When a surface Ti atom (bonded to 5 O, and to N of the adsorbate; 0.7 Å below the adsorbate-free surface's top heavy atom) beside intact adsorbed pyridine on bare TiO2 anatase (101) surface (coverage 0.86 per nm²) is calculated with HSE06 ΔSCF on r2SCAN+rVV10 geometries (remark: its calibration, in a metal, may not carry over; less sure for a transition metal in a compound), the Ti 2p3/2 core ionization energy (relative to the vacuum level of the surface with no adsorbate, calibrated using one experimental peak) is 463.66 eV.